First-principles data

Formula; System; Theory; Remark; Result
gas-phase ligand exchange between MoO₂Cl₂ and GeH₄ to form MoH(O)₂Cl and GeH₃Cl; -; ωB97X-D3(BJ); -; "activation entropy ΔS‡ at 298 K and 1 bar for the singlet pathway from isolated reactants -140.1 J/(mol K); vibrational zero-point component of Δ‡H on the singlet PES referenced to the separated reactants 5.5 kJ mol⁻¹"
polar orthorhombic (Pca21) HfO₂ with Ba on 6.25% of the cation sites and compensating vacancies on 3.12% of the O sites; (111) film at +2% biaxial strain, one quasi-random Hf30Ba2O62 cell, single domain, axis 1 the long one and 3 along the polarization as counted from fluorite; r²SCAN; "not checked against measurements; the polar phase is strongly distorted"; "C44 72 GPa; C55 -15 GPa; C66 47 GPa"